DFT results

At the r2SCAN+rVV10 level, one Zr atom on free-standing pristine graphene (at the transition state for passing through) shows a normal distance to the central plane of the 2D layer of 0.42 Å, a Q<sub>B</sub>(Zr) of 2.05 e, a nearest-neighbour Zr–C distance of 2.03 Å and a structural deformation energy of the sheet of 13.94 eV.
At the r2SCAN+rVV10 level, single Ni atom on unsupported 1H-phase MoS<sub>2</sub> monolayer with one Mo atom removed (at the highest point of the minimum-energy path through the sheet) shows a normal distance to the central plane of the 2D layer of 0.00 Å, a Q<sub>B</sub>(Ni) of 0.59 e, a Hirshfeld-partitioned spin magnetization on Ni of 0.00 Bohr magnetons, a total spin magnetic moment of 0 Bohr magnetons, a nearest-neighbour Ni–S distance of 2.21 Å and a nearest-neighbour Ni–Mo distance of 2.75 Å.
According to r2SCAN+rVV10, Re single atom on pristine 1H-phase WS<sub>2</sub> monolayer, free-standing (at the highest point of the minimum-energy path through the sheet) has a normal distance to the central plane of the 2D layer of 0.61 Å, a Q<sub>B</sub>(Re) of 0.64 e, a Hirshfeld-partitioned spin magnetization on Re of 0.64 Bohr magnetons, a total spin magnetic moment of 1 Bohr magnetons, a nearest-neighbour Re–S distance of 2.26 Å and a nearest-neighbour Re–W distance of 2.46 Å.
According to r2SCAN+rVV10, one Cr atom on free-standing monolayer h-BN with a single B vacancy, at 2% biaxial tension (where it lands) (remark: this method missed its lab check) has a normal distance to the central plane of the 2D layer of 0.92 Å.
According to r2SCAN+rVV10, single Cs atom on freestanding pristine graphene (where the atom settles on the sheet) (remark: this method missed its lab check) has a normal distance to the central plane of the 2D layer of 2.89 Å.
At the r2SCAN+rVV10 level, one Ag atom on free-standing monolayer 1T-TiS2 with two S vacancies, one in each face and as close as they can be (where it lands) (remark: this method missed its lab check) shows a normal distance to the central plane of the 2D layer of 1.65 Å.
According to r2SCAN+rVV10, a single Ru atom on free-standing graphene with an N-doped divacancy (4 rim C atoms replaced by N) (where the atom settles on the sheet) (remark: this method missed its lab check) has a normal distance to the central plane of the 2D layer of 0.30 Å.
According to r2SCAN+rVV10, single Cr atom on unsupported 1H-phase MoSe<sub>2</sub> monolayer with a pore left by removing one Mo and its full shell of six Se (at the global energy minimum) (remark: a lower state that displaces an atom of the sheet isn't counted) has a normal distance to the central plane of the 2D layer of 0.00 Å, a Q<sub>B</sub>(Cr) of 0.56 e, a Hirshfeld-partitioned spin magnetization on Cr of 4.08 Bohr magnetons, a total spin magnetic moment of 0 Bohr magnetons and a nearest-neighbour Cr–Mo distance of 3.06 Å.
At the r2SCAN+rVV10 level, an isolated Ag atom on suspended defect-free graphene, strained 2% biaxially in tension (where the atom settles on the sheet) (remark: this method missed its lab check) shows a normal distance to the central plane of the 2D layer of 2.70 Å.
According to r2SCAN+rVV10, an Bi adatom on free-standing bicrystalline graphene with a pentagon-heptagon tilt boundary, θ = 21.8° (at the highest point of the minimum-energy path through the sheet) has a normal distance to the central plane of the 2D layer of 0.04 Å, a Q<sub>B</sub>(Bi) of 1.41 e, a Hirshfeld-partitioned spin magnetization on Bi of 0.29 Bohr magnetons, a total spin magnetic moment of 0.98 Bohr magnetons, a nearest-neighbour Bi–C distance of 2.06 Å and a structural deformation energy of the sheet of 12.81 eV.
According to r2SCAN+rVV10, one Ar atom on free-standing monolayer h-BN with a four-atom hole (one N and its three neighbours) whose 6 rim atoms are replaced by O (physisorbed) has a d<sub>⊥</sub> from the sheet midplane of 2.33 Å, an in-plane radial distance r from the defect center of 0.01 Å, a Bader effective charge of Ar of 0.00 e, a distance from the guest Ar to the nearest O atom in the sheet of 3.45 Å, a maximum atomic displacement in the sheet of 0.03 Å and a net magnetic moment of 0.00 Bohr magnetons.
According to r2SCAN+rVV10, a single Pd atom on free-standing graphene with an O-doped divacancy (4 rim C atoms replaced by O) (where the atom settles on the sheet) (remark: this method missed its lab check) has a normal distance to the central plane of the 2D layer of 2.10 Å.
According to r2SCAN+rVV10, Cr single atom on pristine 1H-phase WSe<sub>2</sub> monolayer, free-standing (at the highest point of the minimum-energy path through the sheet) has a normal distance to the central plane of the 2D layer of 1.50 Å, a Q<sub>B</sub>(Cr) of 0.88 e, a Hirshfeld-partitioned spin magnetization on Cr of 2.70 Bohr magnetons, a total spin magnetic moment of 2 Bohr magnetons, a nearest-neighbour Cr–Se distance of 2.25 Å and a nearest-neighbour Cr–W distance of 2.35 Å.
According to r2SCAN+rVV10, one Sb atom on free-standing pristine monolayer 1T-SnS2 (where it lands) (remark: this method missed its lab check) has a normal distance to the central plane of the 2D layer of 3.17 Å.
At the r2SCAN+rVV10 level, Na single atom on suspended monolayer h-BN containing a four-atom vacancy cluster (B + 3 nearest neighbours) (at the highest point of the minimum-energy path through the sheet) shows a normal distance to the central plane of the 2D layer of 0.00 Å, a Q<sub>B</sub>(Na) of 0.83 e, a Hirshfeld-partitioned spin magnetization on Na of 0.05 Bohr magnetons, a total spin magnetic moment of 1 Bohr magnetons, a nearest-neighbour Na–B distance of 2.35 Å and a structural deformation energy of the sheet of 0.42 eV.
According to r2SCAN+rVV10, one K atom on suspended graphene with a tetravacancy of one C and its three nearest neighbours, mono-H-terminated at all 6 rim atoms (at the highest point of the minimum-energy path through the sheet) has a normal distance to the central plane of the 2D layer of 0.93 Å, a Q<sub>B</sub>(K) of 0.83 e, a Hirshfeld-partitioned spin magnetization on K of 0.01 Bohr magnetons, a total spin magnetic moment of 1 Bohr magnetons, a nearest-neighbour K–H distance of 2.17 Å and a nearest-neighbour K–C distance of 2.78 Å.